Computed values

PbGe3 (lead germanide) (space group P-4m2) by DFT (PBEsol) -> mean density of states in a window of roughly ±0.4 eV centred on E_F 0.129 states/eV per atom
Ag2ZnCoTeO6 (space group C2) by PBEsol+DMFT -> computed bandgap 1.39 eV